Computed values

According to GGA-PBEsol, the (11-20) surface of HfWN2 (P-6m2) (3.7 Å film) has a near-Fermi-level density of states (DOS, window half-width ≈ 0.2 eV) of 0.524 states/eV per atom.
According to WC, the (100) surface of orthorhombic Co₂C (Pnnm) (10.8 Å thin film) has a net magnetization of 0.23 Bohr magnetons per atom.